Simulation summary

Formula	System	Method	Remark	Result
amorphous HfO2 with 6.7 OH/nm²	reaction [C6H5N]H* + Ru(EtCp)2 → [C6H5N]Ru(EtCp)* + EtCpH (Ru(EtCp)2 = bis(ethylcyclopentadienyl)ruthenium) at a full inhibitor layer of aniline (bound by aniline + OH* → C6H6N* + H2O; 4.2 per nm²), less one molecule per cell,, 1.19 nm² of surface per supercell	HSE06-D3(BJ)//r2SCAN+rVV10	not checked against measurements; one patch of a glass that a learned potential made	apparent barrier (transition state vs. separated reactants) 2.26 eV; activation barrier from the adsorbed state 3.13 eV; energy change of reaction from isolated reactants to adsorbed products 1.74 eV; ΔE, separated reactants → separated products 1.94 eV
atomic hydrogen adsorbed on ruthenium (0001) with fluorine preadsorbed at 9.8 atoms/nm²	slab area 1.02 × 10⁻¹⁴ cm² per cell	rev-vdW-DF2	-	net QTAIM charge on the adsorbate -0.21 e; change in surface work function after adsorption 0.02 eV; ω_max of the adsorbate (harmonic) 1097 cm-1
gaseous iPr	name: isopropyl radical	binary-encounter-Bethe (BEB) theory on Hartree-Fock orbitals with an ωB97M-V threshold	not checked against measurements	electron-impact total ionization cross section (TICS) at 50 eV 7.89 Å²; electron-impact total ionization cross section (TICS) at 70 eV 8.37 Å²; electron-impact total ionization cross section (TICS) at 100 eV 8.12 Å²; electron-impact total ionization cross section (TICS) at 200 eV 6.40 Å²; electron-impact total ionization cross section (TICS) at 500 eV 3.72 Å²; electron-impact total ionization cross section (TICS) at 1000 eV 2.25 Å²
conversion of surface-bound cyclo[C(CHCH3)CHCH(O)CHCHCH] to cyclo[C(CHCH2)CHCH(O)CHCHCH] by O adatoms, with OH* as co-product, on Mo(111)	-	RPBE//rev-vdW-DF2	-	activation energy relative to the separately adsorbed reactants 0.80 eV